Relaxed structures from a DFT study of Na on Ga's site in GaAl3P4 (P-43m)

They can include metastable forms and reference structures, such as a clean host or a free molecule. Learned potentials proposed many of the starting structures, and made any amorphous part.

A periodic cell (Al18Ga5NaP24, charge -2), relaxed in r2SCAN:
48
Lattice="-5.4726 -5.4726 5.4726 -5.4726 5.4726 5.4726 -5.4726 0 -10.9453" pbc="T T T"
P -6.818 1.343 -6.866
Na -10.943 -5.455 -5.472
Ga -5.453 0.007 -5.509
Al -8.196 2.708 -5.518
Al -8.197 -2.714 -5.443
P -6.803 -1.335 -4.111
P -9.578 1.371 -4.106
P -9.442 -3.963 -3.971
P -12.425 3.962 -3.99
Al -2.744 0.038 -2.755
Al -10.916 -2.713 -2.729
Al -5.47 -2.726 -2.73
Al -13.676 -0.043 -2.732
Al -8.213 0.005 -2.75
Al -10.985 2.705 -2.717
P -4.084 -1.378 -1.38
P -6.839 1.376 -1.386
P -9.564 4.09 -1.383
P -6.826 -4.093 -1.337
P -9.585 -1.327 -1.341
P -12.323 1.342 -1.33
Al -8.208 -2.71 -0.002
Ga -10.96 0.005 0.034
Ga -5.453 0.006 -0.041
Al -8.209 2.738 -0.004
P -9.589 -4.093 1.332
P -6.828 -1.326 1.332
P -4.091 1.343 1.326
P -12.33 -1.376 1.374
P -9.575 1.376 1.38
P -6.852 4.089 1.376
Al -10.947 -2.726 2.723
Al -5.498 -2.715 2.721
Al -13.671 0.039 2.749
Al -8.202 0.003 2.742
Al -2.74 -0.044 2.727
Al -5.432 2.706 2.713
P -6.968 -3.967 3.964
P -3.993 3.964 3.985
P -4.115 -1.363 4.113
P -9.61 -1.338 4.103
P -6.839 1.369 4.1
Al -8.216 -2.716 5.434
Ga -10.962 0.005 5.501
Ga -5.472 -0.011 5.47
Al -8.22 2.706 5.511
P -6.829 -1.363 6.825
P -9.598 1.34 6.858

A periodic cell (Al18Ga5NaP24, atomic moments summing to 1 μB), relaxed in r2SCAN:
48
Lattice="-5.4726 -5.4726 5.4726 -5.4726 5.4726 5.4726 -5.4726 0 -10.9453" pbc="T T T"
P -9.593 -1.364 -6.822
P -6.831 1.333 -6.847
Al -8.147 -2.693 -5.509
Ga -5.446 -0.01 -5.503
Al -8.196 2.715 -5.497
P -6.81 -1.345 -4.107
P -9.575 1.373 -4.111
P -9.35 -3.888 -3.891
Al -13.656 -0.022 -2.751
Al -8.207 0.011 -2.753
Al -2.78 -0.043 -2.784
Al -10.977 -2.699 -2.692
Al -10.966 2.718 -2.738
Al -5.475 2.729 -2.738
P -14.92 -1.48 -1.494
P -4.102 -1.394 -1.372
P -9.565 -1.344 -1.358
P -12.301 1.336 -1.357
P -6.836 1.361 -1.374
P -9.57 4.073 -1.375
P -6.827 -4.097 -1.349
Al -8.207 -2.729 -0.004
Ga -10.952 -0.01 0.022
Ga -5.462 -0.01 -0.028
Al -8.209 2.716 -0.003
P -9.587 -4.096 1.342
P -12.314 -1.392 1.368
P -6.849 -1.346 1.353
P -4.114 1.337 1.355
P -9.579 1.361 1.37
P -6.846 4.075 1.367
P -1.489 -1.474 1.478
Al -5.435 -2.699 2.687
Al -8.207 0.01 2.747
Al -2.755 -0.028 2.741
Al -10.942 2.73 2.731
Al -5.458 2.716 2.732
Al -13.638 -0.042 2.777
P -7.067 -3.889 3.883
P -9.603 -1.349 4.098
P -6.845 1.373 4.109
Na -5.469 -5.367 5.468
Al -8.268 -2.694 5.504
Ga -10.966 -0.013 5.494
Ga -5.47 0.011 5.468
Al -8.22 2.716 5.498
P -6.818 -1.365 6.815
P -9.587 1.331 6.841

A periodic cell (Al18Ga5NaP24, charge -1, atomic moments summing to 0.5 μB), relaxed in r2SCAN with forces of up to 0.12 eV/Å left:
48
Lattice="-5.4726 -5.4726 5.4726 -5.4726 5.4726 5.4726 -5.4726 0 -10.9453" pbc="T T T"
P -6.829 1.347 -6.867
Na -10.937 -5.453 -5.469
Al -8.191 -2.717 -5.467
Ga -5.462 0 -5.513
Al -8.185 2.718 -5.497
P -6.813 -1.342 -4.117
P -9.58 1.382 -4.112
P -9.419 -3.969 -3.947
Al -13.643 -0.007 -2.755
Al -8.217 0.001 -2.756
Al -2.762 0.014 -2.775
Al -10.927 -2.712 -2.716
Al -5.48 -2.734 -2.734
Al -10.965 2.718 -2.717
P -4.092 -1.379 -1.388
P -6.845 1.372 -1.396
P -9.563 4.085 -1.377
P -6.821 -4.102 -1.336
P -9.58 -1.33 -1.341
P -12.305 1.347 -1.334
Al -8.207 -2.723 -0.002
Ga -10.949 0.002 0.044
Ga -5.465 0.004 -0.049
Al -8.208 2.724 -0.003
P -9.594 -4.103 1.33
P -6.834 -1.328 1.332
P -4.109 1.35 1.329
P -12.321 -1.38 1.383
P -9.57 1.372 1.389
P -6.856 4.087 1.37
P -1.506 -1.49 1.506
Al -10.935 -2.735 2.728
Al -5.493 -2.714 2.709
Al -8.197 0.001 2.749
Al -2.772 -0.011 2.744
Al -5.456 2.72 2.711
Al -13.65 0.008 2.772
P -6.984 -3.98 3.949
P -4.127 -1.371 4.117
P -9.602 -1.342 4.11
P -6.838 1.383 4.107
Al -8.223 -2.721 5.451
Ga -10.954 -0.002 5.506
Ga -5.472 0.005 5.469
Al -8.231 2.72 5.495
P -6.819 -1.373 6.817
P -9.591 1.347 6.859
P -9.431 -1.491 9.43

A periodic cell (Al18Ga5NaP24, charge +1, atomic moments summing to 1.5 μB), relaxed in r2SCAN:
48
Lattice="-5.4726 -5.4726 5.4726 -5.4726 5.4726 5.4726 -5.4726 0 -10.9453" pbc="T T T"
P -6.817 1.353 -6.861
P -9.599 -1.366 -6.813
Al -8.158 -2.692 -5.492
Ga -5.445 0.005 -5.492
Al -8.171 2.706 -5.458
P -6.804 -1.338 -4.112
P -9.561 1.359 -4.111
P -9.404 -3.937 -3.953
P -12.545 3.848 -3.867
Al -13.646 0.02 -2.757
Al -2.764 -0.012 -2.787
Al -10.951 -2.692 -2.714
Al -8.195 -0.002 -2.748
Al -10.888 2.684 -2.69
P -6.822 -4.081 -1.36
P -4.099 -1.365 -1.384
P -9.564 -1.337 -1.356
P -6.838 1.378 -1.389
P -9.557 4.106 -1.371
P -12.299 1.349 -1.343
Al -8.199 -2.721 -0.012
Ga -10.928 -0.005 0.036
Ga -5.475 0.008 -0.043
Al -8.201 2.728 -0.01
Na -0.091 -0.027 0.061
P -9.58 -4.081 1.333
P -6.839 -1.335 1.339
P -4.103 1.355 1.341
P -12.303 -1.376 1.372
P -9.562 1.38 1.372
P -6.846 4.099 1.356
Al -10.933 -2.739 2.73
Al -5.447 -2.687 2.692
Al -8.205 0.001 2.731
Al -10.939 2.74 2.723
Al -5.498 2.711 2.701
Al -13.638 -0.013 2.76
Al -2.789 0.022 2.777
P -7.012 -3.918 3.916
P -3.955 3.951 3.955
P -9.599 -1.339 4.091
P -6.838 1.36 4.096
Al -8.256 2.682 5.429
Al -8.247 -2.687 5.48
Ga -10.969 -0.004 5.47
Ga -5.479 0.014 5.48
P -6.83 -1.364 6.827
P -9.6 1.342 6.844

A periodic cell (Al18Ga5NaP24, atomic moments summing to 1 μB), relaxed in r2SCAN with forces of up to 0.13 eV/Å left:
48
Lattice="-5.4726 -5.4726 5.4726 -5.4726 5.4726 5.4726 -5.4726 0 -10.9453" pbc="T T T"
P -6.859 1.307 -6.845
Na -10.95 -5.365 -5.453
Al -8.159 -2.708 -5.517
Ga -5.47 -0.036 -5.513
Al -8.231 2.687 -5.5
P -6.827 -1.365 -4.106
P -9.604 1.341 -4.105
P -4.139 1.347 -4.142
P -9.348 -3.878 -3.857
Al -2.809 -0.066 -2.792
Al -8.234 -0.016 -2.753
Al -11.016 -2.71 -2.676
Al -10.991 2.688 -2.74
Al -5.492 2.701 -2.746
P -4.117 -1.424 -1.372
P -12.322 1.307 -1.355
P -6.861 1.337 -1.386
P -9.589 4.047 -1.388
P -9.591 -1.37 -1.35
Al -8.225 -2.755 -0.006
Ga -10.971 -0.028 0.031
Ga -5.484 -0.031 -0.038
Al -8.225 2.694 -0.008
P -6.865 -1.369 1.343
P -12.334 -1.419 1.367
P -9.588 1.339 1.372
P -4.146 1.313 1.356
P -6.872 4.05 1.366
P -1.516 -1.495 1.483
Al -5.466 -2.73 2.681
Al -8.22 -0.017 2.746
Al -2.787 -0.045 2.741
Al -10.954 2.705 2.728
Al -5.476 2.701 2.742
Al -13.641 -0.067 2.785
P -7.102 -3.915 3.877
P -4.008 3.971 3.997
P -9.625 -1.376 4.091
P -4.148 -1.391 4.118
P -6.869 1.348 4.114
P -12.314 1.352 4.122
Al -8.299 -2.721 5.503
Ga -10.989 -0.046 5.489
Ga -5.497 -0.023 5.472
Al -8.242 2.684 5.51
P -6.848 -1.394 6.816
P -9.623 1.294 6.839
Al -8.219 -0.06 8.201

A periodic cell (Al36Ga11NaP48, charge -2), relaxed in r2SCAN:
96
Lattice="5.4726 10.9453 5.4726 5.4726 5.4726 -10.9453 -5.4726 10.9453 -5.4726" pbc="T T T"
P 1.365 15.043 -12.328
Al 2.728 13.68 -10.957
Ga -0.004 16.41 -10.96
Al 2.74 19.157 -10.951
P 4.103 9.564 -9.58
P 1.373 12.306 -9.582
P -1.373 15.04 -9.58
P 4.103 15.039 -9.582
P 1.373 17.782 -9.582
P 4.099 20.525 -9.574
Al 5.507 8.219 -8.196
Al 2.74 10.929 -8.219
Al -0.008 13.657 -8.216
Al 5.479 13.677 -8.206
Al 2.741 16.407 -8.216
Al 0 19.14 -8.207
Al 5.482 19.153 -8.218
Al 2.728 21.884 -8.198
Al 5.427 24.608 -8.199
P 4.099 6.836 -6.857
P 1.376 15.022 -6.863
P 4.113 17.778 -6.857
P 1.366 9.568 -6.847
P 6.83 9.604 -6.807
P -1.383 12.308 -6.848
P 4.1 12.305 -6.846
P 6.851 15.035 -6.844
P 1.367 20.504 -6.836
P 6.825 20.54 -6.848
P 4.096 23.232 -6.813
Al 2.729 8.185 -5.482
Na -5.46 10.932 -5.458
Ga -0.013 10.938 -5.477
Al 2.739 13.668 -5.473
Ga 0.03 16.409 -5.495
Ga 5.49 16.407 -5.475
Al 2.755 19.143 -5.474
Al 8.204 19.155 -5.514
Ga 5.471 21.878 -5.481
Al 2.723 24.603 -5.464
Ga 5.451 10.937 -5.443
Al -2.722 13.692 -5.439
Al 8.194 13.658 -5.432
P 1.364 6.834 -4.101
P 4.083 9.549 -4.099
P -1.382 9.572 -4.109
P 1.365 12.31 -4.1
P 6.807 12.286 -4.09
P 4.111 15.032 -4.107
P -1.334 15.078 -4.116
P 1.383 17.758 -4.14
P 6.861 17.774 -4.109
P 4.141 20.507 -4.126
P -3.975 12.45 -3.976
P 9.445 14.916 -3.981
Al 0.042 19.132 -2.753
Al 5.482 19.129 -2.751
Al 2.749 21.836 -2.751
Al 2.727 5.457 -2.733
Al -0.011 8.207 -2.746
Al 2.731 10.934 -2.733
Al -2.733 10.977 -2.734
Al -0.005 13.685 -2.734
Al 5.471 13.67 -2.718
Al -2.724 16.409 -2.724
Al 2.748 16.412 -2.746
Al 8.194 16.363 -2.724
P 1.491 20.389 -1.499
P 1.367 4.091 -1.37
P -1.378 6.836 -1.379
P 4.1 6.833 -1.373
P 1.364 9.567 -1.371
P -1.353 12.308 -1.355
P 4.09 12.304 -1.36
P 1.372 15.053 -1.375
P -1.371 17.796 -1.373
P 4.132 17.761 -1.378
P 6.819 15.034 -1.333
Ga -0.002 5.461 -0.003
Al 2.74 8.204 0.005
Ga 0 10.949 -0.001
Ga 5.472 10.934 0.016
Al 2.727 13.68 0.007
Ga -0.002 16.427 -0.002
Ga 5.464 16.406 -0.002
Al 2.746 19.136 -0.045
P 4.097 15.067 1.35
P 1.374 6.831 1.373
P 4.102 9.562 1.376
P 1.354 12.3 1.353
P 6.838 12.302 1.387
P 1.365 17.799 1.366
Al 2.736 10.969 2.734
Al 5.433 13.683 2.729
Al 2.721 16.413 2.72
P 3.989 12.424 3.986

A periodic cell (Al36Ga11NaP48, atomic moments summing to 1 μB), relaxed in r2SCAN:
96
Lattice="5.4726 10.9453 5.4726 5.4726 5.4726 -10.9453 -5.4726 10.9453 -5.4726" pbc="T T T"
Na 0.036 16.355 -16.364
Al 0.019 13.649 -13.636
P 1.375 15.054 -12.304
Ga 0.005 10.96 -10.952
Al 2.742 13.68 -10.942
Ga -0.004 16.424 -10.944
Al 2.734 19.158 -10.948
P 4.098 9.574 -9.586
P 1.374 12.316 -9.577
P 4.105 15.05 -9.58
P -1.37 15.053 -9.576
P 1.37 17.793 -9.577
P 6.822 17.792 -9.594
P 4.099 20.53 -9.579
Al -2.704 10.98 -8.251
Al 2.688 5.509 -8.178
Al 0.002 8.221 -8.215
Al 5.472 8.233 -8.195
Al 2.739 10.94 -8.216
Al 0.006 13.683 -8.217
Al 5.467 13.679 -8.211
Al 2.74 16.419 -8.215
Al 5.476 19.163 -8.215
Al 2.733 21.893 -8.212
P 1.375 15.049 -6.853
P 6.83 15.061 -6.859
P 4.103 17.796 -6.852
P 9.479 17.864 -6.934
P 4.1 6.853 -6.841
P 1.369 9.581 -6.842
P 6.832 9.6 -6.82
P -1.366 12.329 -6.846
P 4.094 12.316 -6.846
P 1.363 20.528 -6.846
P 6.822 20.544 -6.841
P 4.084 23.252 -6.82
Al 2.729 2.747 -5.468
Ga -0.004 5.484 -5.465
Al -2.688 8.179 -5.453
Al 2.729 8.209 -5.469
Ga 5.448 10.948 -5.463
Ga 0 10.952 -5.476
Al -2.715 13.71 -5.471
Al 2.733 13.684 -5.476
Al 8.156 13.654 -5.502
Ga 0.012 16.426 -5.493
Ga 5.472 16.426 -5.476
Al 2.739 19.166 -5.484
Al 8.204 19.165 -5.514
P 1.37 6.842 -4.099
P -1.354 9.579 -4.095
P 4.09 9.575 -4.099
P 1.368 12.32 -4.104
P 6.814 12.306 -4.095
P -1.341 15.077 -4.111
P 4.099 15.057 -4.11
P 1.38 17.784 -4.126
P 6.837 17.808 -4.116
P 4.12 20.528 -4.126
P -3.929 12.459 -3.935
P 9.371 14.851 -3.902
Al -0.026 19.134 -2.779
Al 2.732 5.467 -2.732
Al 0.009 8.207 -2.729
Al 5.47 8.211 -2.739
Al -2.695 10.948 -2.697
Al 2.729 10.946 -2.732
Al 0.001 13.687 -2.736
Al 5.459 13.692 -2.735
Al 2.735 16.421 -2.737
P 1.566 20.336 -1.557
P 1.363 4.1 -1.374
P -1.372 6.842 -1.373
P 4.102 6.845 -1.377
P 1.368 9.577 -1.364
P 4.094 12.323 -1.371
P 1.37 15.057 -1.369
P 6.819 15.052 -1.353
P -1.378 17.789 -1.377
P 4.128 17.778 -1.384
P -1.344 12.323 -1.345
Ga 0 5.468 -0.001
Al 2.737 8.207 -0.003
Ga 0.005 10.949 0.005
Ga 5.469 10.953 -0.001
Al 2.733 13.688 0.007
Ga -0.002 16.424 -0.002
P 1.368 6.843 1.367
P 4.089 9.589 1.361
P 6.83 12.331 1.367
P 4.107 15.067 1.356
P 1.373 17.789 1.372
Al 2.73 5.467 2.73
Al 2.722 10.983 2.722
Al 5.436 13.686 2.737
Al 2.736 16.411 2.737

A periodic cell (Al36Ga11NaP48, charge -1, atomic moments summing to 0.5 μB), relaxed in r2SCAN:
96
Lattice="5.4726 10.9453 5.4726 5.4726 5.4726 -10.9453 -5.4726 10.9453 -5.4726" pbc="T T T"
P 1.474 17.901 -14.94
Al 0.007 13.647 -13.641
P 1.376 15.058 -12.319
Ga -0.005 16.419 -10.956
Al 2.735 19.162 -10.95
Ga 0.005 10.948 -10.947
Al 2.735 13.687 -10.949
Na 5.485 27.276 -10.921
P 4.104 9.573 -9.579
P 1.373 12.318 -9.577
P 4.108 15.048 -9.582
P -1.371 15.053 -9.578
P 1.369 17.789 -9.58
P 4.102 20.53 -9.577
Al 2.715 5.491 -8.194
Al 0.006 8.21 -8.218
Al 5.514 8.23 -8.206
Al 2.742 10.939 -8.219
Al -2.725 10.955 -8.226
Al -0.007 13.672 -8.214
Al 5.474 13.682 -8.208
Al 2.741 16.416 -8.218
Al 5.479 19.162 -8.214
Al 2.732 21.891 -8.208
P 4.109 6.857 -6.853
P 1.375 15.039 -6.863
P 6.843 15.056 -6.853
P 4.105 17.792 -6.851
P 1.368 9.58 -6.845
P 6.833 9.61 -6.813
P -1.382 12.328 -6.838
P 4.097 12.315 -6.845
P 1.363 20.522 -6.843
P 6.827 20.544 -6.844
P 4.091 23.24 -6.812
Al 2.728 2.736 -5.465
Ga 0 5.476 -5.47
Al -2.698 8.178 -5.478
Al 2.732 8.202 -5.479
Ga -0.011 10.947 -5.478
Ga 5.452 10.942 -5.457
Al 8.162 13.644 -5.481
Al 2.734 13.68 -5.477
Ga 0.016 16.413 -5.496
Ga 5.48 16.421 -5.476
Al 2.743 19.161 -5.478
Al 8.215 19.165 -5.517
Al -2.735 13.699 -5.432
P 1.37 6.845 -4.1
P -1.375 9.584 -4.101
P 4.085 9.569 -4.098
P 1.366 12.317 -4.105
P 6.803 12.295 -4.091
P -1.341 15.08 -4.115
P 4.103 15.05 -4.111
P 1.381 17.765 -4.144
P 6.848 17.801 -4.118
P 4.117 20.526 -4.116
P 9.392 14.845 -3.923
Al 0 19.12 -2.782
Al 2.727 5.466 -2.731
Al -0.005 8.215 -2.74
Al 5.47 8.207 -2.739
Al 2.727 10.944 -2.732
Al -2.729 10.994 -2.731
Al -0.005 13.69 -2.738
Al 5.466 13.69 -2.73
Al -2.736 16.412 -2.738
Al 2.738 16.42 -2.742
P 1.534 20.329 -1.542
P 1.367 4.099 -1.37
P -1.372 6.846 -1.374
P 4.101 6.842 -1.376
P 1.364 9.575 -1.367
P -1.351 12.322 -1.352
P 4.096 12.319 -1.369
P 1.37 15.058 -1.372
P 6.832 15.051 -1.355
P -1.376 17.791 -1.379
P 4.137 17.766 -1.383
Ga -0.001 5.466 -0.002
Al 2.738 8.21 0
Ga 5.47 10.948 0.008
Ga 0.001 10.96 0
Al 2.732 13.689 0.005
Ga -0.001 16.429 -0.002
P 1.369 6.843 1.368
P 4.094 9.581 1.369
P 1.353 12.317 1.352
P 6.831 12.325 1.377
P 4.105 15.069 1.352
P 1.375 17.791 1.37
Al 2.735 10.992 2.732
Al 5.43 13.69 2.742
Al 2.736 16.416 2.733
P 4.014 12.401 4.015

A periodic cell (Al36Ga11NaP48, charge +1, atomic moments summing to 1.5 μB), relaxed in r2SCAN:
96
Lattice="5.4726 10.9453 5.4726 5.4726 5.4726 -10.9453 -5.4726 10.9453 -5.4726" pbc="T T T"
Al 2.743 10.944 -13.669
Al 0.017 13.627 -13.627
Al 2.772 16.394 -13.644
P 4.104 12.316 -12.312
P 1.366 15.043 -12.302
P 4.117 17.79 -12.298
P 4.096 23.252 -12.32
Al 2.693 8.251 -10.898
Ga 0.003 10.944 -10.921
Al -2.727 13.68 -10.936
Al 2.741 13.676 -10.936
Ga 0.003 16.421 -10.936
Ga 5.467 16.405 -10.947
Al 2.736 19.149 -10.94
Ga 5.468 21.886 -10.944
P 4.107 9.585 -9.568
P 1.376 12.313 -9.57
P 4.103 15.045 -9.573
P -1.366 15.051 -9.579
P 1.372 17.79 -9.57
P 6.815 17.789 -9.595
P 4.101 20.524 -9.574
P 6.843 23.25 -9.57
Al 8.158 16.386 -8.257
Al 2.686 5.49 -8.155
Al -0.003 8.208 -8.191
Al 5.447 8.236 -8.166
Al 2.732 10.944 -8.2
Al 8.2 10.935 -8.214
Al -2.706 10.959 -8.234
Al 0.005 13.684 -8.216
Al 5.463 13.673 -8.209
Al 2.738 16.415 -8.211
Al 5.465 19.151 -8.21
Al 2.729 21.878 -8.204
P -1.358 12.318 -6.851
P 1.375 15.042 -6.852
P 4.091 6.842 -6.826
P 1.364 9.579 -6.837
P 6.839 9.59 -6.817
P 4.094 12.314 -6.841
P 6.828 15.045 -6.838
P 4.099 17.791 -6.845
P 1.364 20.516 -6.838
P 6.828 20.53 -6.843
P 4.091 23.223 -6.808
Ga 0.003 5.477 -5.459
Al -2.71 8.18 -5.459
Al 2.719 8.208 -5.463
Ga 0.003 10.949 -5.467
Ga 5.435 10.932 -5.461
Al 8.155 13.628 -5.491
Al -2.694 13.712 -5.495
Al 2.734 13.682 -5.471
Ga 0.009 16.416 -5.497
Ga 5.459 16.419 -5.472
Al 2.733 19.153 -5.476
Na 10.863 16.427 -5.437
P 1.369 6.837 -4.093
P -1.361 9.571 -4.103
P 4.085 9.563 -4.093
P 1.372 12.318 -4.1
P 6.808 12.283 -4.092
P 4.102 15.047 -4.103
P -1.346 15.066 -4.101
P 1.375 17.767 -4.121
P 6.827 17.782 -4.092
P 4.115 20.504 -4.109
P -3.929 12.489 -3.932
P 9.365 14.836 -3.892
Al 0.048 2.779 -2.776
Al -0.013 19.124 -2.768
Al 2.744 5.473 -2.739
Al 0.004 8.206 -2.731
Al 5.47 8.206 -2.736
Al 2.726 10.94 -2.732
Al 0.003 13.677 -2.733
Al 5.458 13.678 -2.735
Al 2.737 16.412 -2.736
P 1.512 20.379 -1.514
P 1.379 4.115 -1.365
P 4.102 6.842 -1.374
P 1.367 9.571 -1.365
P 4.09 12.316 -1.37
P 1.368 15.052 -1.367
P 4.119 17.762 -1.367
P 6.816 15.027 -1.341
Ga 0.003 5.479 0.004
Al 2.735 8.203 -0.006
Ga 5.469 10.948 -0.011
Al 2.728 13.677 -0.001
P 1.371 6.844 1.372
P 4.105 9.574 1.358
P 6.848 12.308 1.36
P 4.094 15.053 1.365
P 3.896 12.525 3.895

A periodic cell (Al18Ga5NaP24, charge +1, net moment 3 μB), relaxed in HSE06:
48
Lattice="-5.4726 -5.4726 5.4726 -5.4726 5.4726 5.4726 -5.4726 0 -10.9453" pbc="T T T"
P -6.817 1.354 -6.855
P -9.592 -1.367 -6.819
Al -8.154 -2.688 -5.493
Ga -5.448 0.003 -5.484
Al -8.163 2.703 -5.451
P -6.811 -1.342 -4.104
P -9.565 1.363 -4.112
P -9.394 -3.928 -3.939
P -12.544 3.85 -3.869
Al -13.645 0.024 -2.763
Al -2.774 -0.022 -2.793
Al -10.96 -2.689 -2.708
Al -8.195 0.006 -2.745
Al -10.885 2.68 -2.68
P -6.826 -4.08 -1.359
P -4.103 -1.367 -1.383
P -9.561 -1.343 -1.366
P -6.834 1.377 -1.385
P -9.556 4.106 -1.367
P -12.306 1.349 -1.344
Al -8.2 -2.719 -0.011
Ga -10.925 -0.006 0.026
Ga -5.476 0.005 -0.035
Na -0.077 -0.022 0.049
Al -8.202 2.724 -0.009
P -9.578 -4.08 1.337
P -6.842 -1.341 1.347
P -4.101 1.356 1.343
P -12.3 -1.372 1.371
P -9.568 1.378 1.37
P -6.848 4.1 1.351
Al -10.936 -2.738 2.73
Al -5.443 -2.684 2.689
Al -8.207 0.007 2.728
Al -10.939 2.738 2.724
Al -5.504 2.706 2.692
Al -13.632 -0.019 2.767
Al -2.789 0.031 2.783
P -7.026 -3.91 3.906
P -3.942 3.936 3.941
P -9.592 -1.343 4.086
P -6.839 1.364 4.097
Al -8.265 2.678 5.426
Al -8.253 -2.68 5.487
Ga -10.964 -0.005 5.464
Ga -5.476 0.012 5.476
P -6.831 -1.36 6.828
P -9.6 1.343 6.845

A periodic cell (Al18Ga5NaP24, net moment 2 μB), relaxed in HSE06 with forces of up to 0.11 eV/Å left:
48
Lattice="-5.4726 -5.4726 5.4726 -5.4726 5.4726 5.4726 -5.4726 0 -10.9453" pbc="T T T"
P -9.591 -1.377 -6.824
P -6.856 1.325 -6.85
Al -8.128 -2.694 -5.528
Ga -5.456 -0.005 -5.512
Al -8.225 2.724 -5.514
P -6.805 -1.355 -4.104
P -9.577 1.368 -4.113
P -4.115 1.366 -4.132
P -9.297 -3.848 -3.828
Al -2.793 -0.074 -2.807
Al -8.216 0.002 -2.76
Al -10.979 2.721 -2.756
Al -11.001 -2.695 -2.666
Al -13.666 -0.055 -2.732
Al -5.477 2.721 -2.744
P -4.097 -1.405 -1.367
P -9.569 -1.348 -1.35
P -12.297 1.328 -1.367
P -6.843 1.354 -1.388
P -9.58 4.058 -1.369
Al -8.208 -2.738 -0.004
Ga -10.953 -0.006 0.033
Ga -5.462 -0.005 -0.04
Al -8.207 2.704 -0.003
P -6.847 -1.35 1.345
P -12.319 -1.404 1.362
P -1.432 -1.428 1.431
P -4.117 1.329 1.36
P -9.571 1.355 1.382
P -6.834 4.061 1.361
Al -5.414 -2.695 2.661
Al -2.748 -0.056 2.724
Al -10.939 2.72 2.738
Al -5.437 2.723 2.75
Al -13.622 -0.074 2.801
Al -8.198 0.003 2.754
P -7.118 -3.849 3.823
P -9.61 -1.354 4.096
P -12.301 1.367 4.126
P -6.838 1.369 4.108
Na -5.47 -5.247 5.469
Al -8.286 -2.691 5.521
Ga -10.957 -0.004 5.502
Ga -5.47 0.001 5.468
Al -8.192 2.722 5.51
P -6.82 -1.376 6.817
P -9.561 1.325 6.845
P -9.509 -1.426 9.508

A periodic cell (Al18Ga5NaP24, charge -1, net moment 1 μB), relaxed in HSE06:
48
Lattice="-5.4726 -5.4726 5.4726 -5.4726 5.4726 5.4726 -5.4726 0 -10.9453" pbc="T T T"
P -6.821 1.342 -6.88
Ga -5.447 0.013 -5.494
Al -8.208 -2.7 -5.427
Al -8.14 2.657 -5.429
P -6.811 -1.319 -4.109
P -9.598 1.379 -4.084
P -9.467 -4 -4.006
Al -13.613 0.057 -2.787
Al -10.908 -2.721 -2.736
Al -5.485 -2.717 -2.723
Al -8.219 0.003 -2.736
Al -2.755 0.061 -2.741
Al -11.003 2.734 -2.709
P -4.092 -1.363 -1.38
P -6.858 1.392 -1.384
P -9.573 4.102 -1.386
P -6.823 -4.093 -1.326
P -9.59 -1.331 -1.334
P -12.32 1.363 -1.309
Na -16.308 -0.091 -0.084
Al -8.205 -2.708 0.005
Ga -10.955 0.003 0.041
Ga -5.481 0.007 -0.047
Al -8.23 2.744 -0.001
P -9.594 -4.079 1.341
P -6.845 -1.311 1.346
P -4.097 1.346 1.326
P -12.333 -1.361 1.398
P -9.586 1.382 1.39
P -6.877 4.107 1.377
Al -10.945 -2.724 2.738
Al -5.531 -2.705 2.736
Al -2.748 -0.049 2.722
Al -5.535 2.66 2.664
Al -8.22 0.008 2.752
Al -13.677 0.055 2.764
P -3.824 3.811 3.816
P -6.927 -4.012 4.01
P -4.118 -1.369 4.11
P -9.609 -1.342 4.119
P -6.866 1.379 4.129
Al -8.209 -2.727 5.43
Ga -10.96 0.002 5.508
Ga -5.46 0.002 5.459
Al -8.245 2.735 5.526
P -6.819 -1.37 6.819
P -9.62 1.362 6.871
P -6.93 3.998 6.925

A periodic cell (Al18Ga5NaP24, charge -2), relaxed in HSE06:
48
Lattice="-5.4726 -5.4726 5.4726 -5.4726 5.4726 5.4726 -5.4726 0 -10.9453" pbc="T T T"
P -6.821 1.336 -6.874
Ga -5.442 0.005 -5.525
Al -8.194 2.707 -5.527
Al -8.193 -2.714 -5.441
P -6.797 -1.325 -4.121
P -9.571 1.377 -4.105
P -9.45 -3.961 -3.976
P -12.425 3.968 -3.99
Al -8.215 -0.001 -2.751
Al -2.738 0.047 -2.756
Al -10.915 -2.712 -2.723
Al -5.48 -2.722 -2.728
Al -13.665 -0.047 -2.733
Al -10.992 2.7 -2.721
P -4.071 -1.385 -1.393
P -6.843 1.383 -1.4
P -9.558 4.075 -1.397
P -6.825 -4.098 -1.334
P -9.589 -1.321 -1.331
P -12.318 1.334 -1.321
Ga -5.453 0.001 -0.063
Al -8.207 -2.71 -0.003
Al -8.207 2.735 -0.002
Ga -10.963 0.001 0.055
P -9.59 -4.096 1.329
P -6.827 -1.318 1.324
P -4.097 1.335 1.313
P -12.344 -1.385 1.386
P -9.573 1.382 1.393
P -6.855 4.078 1.389
Al -10.936 -2.721 2.722
Al -5.501 -2.71 2.717
Al -13.676 0.047 2.748
Al -8.2 0 2.745
Al -2.751 -0.046 2.726
Al -5.423 2.701 2.714
P -6.962 -3.963 3.97
P -3.994 3.972 3.986
P -4.118 -1.368 4.118
P -9.615 -1.328 4.114
P -6.843 1.379 4.1
Al -8.219 -2.715 5.434
Na -5.472 -5.453 5.473
Ga -10.97 0.004 5.517
Ga -5.47 -0.003 5.468
Al -8.224 2.706 5.52
P -6.821 -1.367 6.819
P -9.596 1.336 6.869
